Simulation summary

## Hg2Cd (P6/mmm)
r2SCAN meta-GGA results
total magnetic moment per atom: 0.00 μ_B/atom